DFT results

Formula  Case  Functional  Remark  n-type Schottky barrier for P away from the electrode relative to P toward it [eV]
(001)-oriented polar orthorhombic Hf0.5Zr0.5O2 (space group Pca2_1) between short-circuited (110)-oriented molybdenum electrodes  8 cation planes thick, ordered alloy, bcc Mo strained to fit the film, abrupt single-domain model, polarization counted from cubic fluorite, with Pt in place of the metal of the electrode's first plane at its top interface, at the top electrode  LDA on r2SCAN+rVV10 geometries  the same calculation in r2SCAN+rVV10 missed its lab check; an electrode reconstructed; includes any change in the interface's bonding  -0.92
a shorted capacitor of polar (Pca21) Hf0.5Zr0.5O2 (001) between Ta-ended TaN(111) electrodes  8 cation planes thick, ordered alloy, rock-salt TaN strained to fit the film, abrupt single-domain model, polarization counted from cubic fluorite, with 1/2 H added for each outermost cation at its top interface, at the bottom electrode  LDA on r2SCAN+rVV10 geometries  the same calculation in r2SCAN+rVV10 missed its lab check; an electrode reconstructed; includes any change in the interface's bonding  -0.74
shorted capacitor of polar (Pca21) Hf0.5Zr0.5O2 (001) on Ti-ended TiN(111) and under Ta(110)  8 cation planes thick, ordered alloy, rock-salt TiN and bcc Ta strained to fit the film, abrupt single-domain model, polarization counted from cubic fluorite, at the bottom electrode  spin-polarized r2SCAN+rVV10 on geometries relaxed without spin  the same calculation in r2SCAN+rVV10 missed its lab check; includes any change in the interface's bonding  0.59
Ir(001)/P4mm-PbZr0.5Ti0.5O3(001)/Ir(001) junction in short circuit  16 cation planes thick, ending in (Zr,Ti)O2 below and PbO above, ordered alloy, fcc Ir strained to fit the film, abrupt single-domain model, at the top electrode  PBEsol with a finer k-mesh on r2SCAN+rVV10 geometries  the same calculation in r2SCAN+rVV10 missed its lab check; a band edge is near the Fermi level in r2SCAN+rVV10, so carriers may spill into the film; includes any change in the interface's bonding  0.07